| Formula | Case | Method | Remark | Thermochemical threshold energy at 0 K [eV] |
|---|---|---|---|---|
| gas-phase dissociative electron attachment e⁻ + SiEtF2 → SiEtF + F⁻ | - | ωB97M-V//ωB97X-D3(BJ) | not checked against measurements | 1.71 |
| gas-phase dissociative electron attachment e⁻ + Co(MeCp)H → Co(MeCp) + H⁻ | - | ωB97M-V//ωB97X-D3(BJ) | not checked against measurements | 2.26 |
| MnOF⁻ formation by electron attachment to gas-phase MnOF2 with loss of a neutral fluorine atom | - | B2GP-PLYP-D3(BJ)//ωB97X-D3(BJ) | not checked against measurements; the double hybrid and the other functionals disagree; spin-contaminated | 0.91 |
| gas-phase negative-ion formation process CI + e⁻ → I⁻ + C | - | r2SCAN-D4//ωB97X-D3(BJ) | not checked against measurements | -0.12 |
| gas-phase DEA pathway from NFBr2 to Br plus a NFBr⁻ ion consisting of weakly bound subunits | - | B2GP-PLYP-D3(BJ)//ωB97X-D3(BJ) | not checked against measurements | -0.90 |
| gas-phase dissociative electron attachment e⁻ + BMe(NEt2) → B(NEt2) + CH3⁻ | - | ωB97M-V//ωB97X-D3(BJ) | not checked against measurements | 2.76 |
| reaction VO2Cl(g) + e⁻ → VO2⁺(g) + Cl⁻(g) + e⁻ | - | r2SCAN-D4//ωB97X-D3(BJ) | not checked against measurements | 9.46 |
| electron-attachment-induced H2O loss from gas-phase Mo(CO)5(OH2) giving Mo(CO)5⁻ | - | PBE0-D3(BJ)//ωB97X-D3(BJ) | not checked against measurements | -1.25 |
| the gas-phase ion-pair formation e⁻ + SnCl3(OSiMe3) → SnCl3⁻ + OSiMe3⁺ (rearranged) + e⁻ | - | PBE0-D3(BJ)//ωB97X-D3(BJ) | not checked against measurements | 5.74 |
| gas-phase dissociative ionization e⁻ + Ru(MeCp)(dmpd) → Ru(dmpd) + MeCp⁺ + 2 e⁻ | dmpd: 2,4-dimethylpentadienyl | PBE0-D3(BJ)//ωB97X-D3(BJ) | not checked against measurements; a ground state's spin is unsure | 13.12 |
| O2CH + H⁺ + 2e⁻ channel in the electron ionization of gas-phase HCOOH | parent molecule: formic acid | r2SCAN-D4//ωB97X-D3(BJ) | - | 17.99 |
| reaction NHF(g) + e⁻ → NF⁺(g) + H⁻(g) + e⁻ | - | CCSD(T)//ωB97X-D3(BJ) | not checked against measurements | 14.63 |